When Fe<sub>Y</sub> in YAG (yttrium aluminium garnet) in Ia-3d is calculated with r2SCAN with HSE06 band edges (remark: a further charge may be stable; a charge may not be stable; the carriers may be the host's own; this method missed its lab check), the q<sub>min</sub> (lowest stable charge state) is -2 e.
When C<sub>B</sub> in Al<sub>7</sub>BN<sub>8</sub> in Cm (ordered alloy) is calculated with DD-RSH-CAM (remark: a charge may not be stable; the carriers may be the host's own; this method missed its lab check), the q<sub>min</sub> (lowest stable charge state) is -3 e.